{"compound": "nickel monosilicide", "space_group": "Pnma, No. 62", "system": "pair of off-center substitutional C atoms on Ni sites, MnP-type structure, 96-site supercell", "method": "DFT-r2SCAN", "remark": "the two sharing one site, which wasn't tried, may be lower", "C-C distance (in the most stable configuration found) [Å]": 1.56}